Simulation summary

DFT-r2SCAN gives InAg2SnBi in C2/m an average distance from the Ag site to the atoms in its nearest-neighbour shell of 2.951 Å.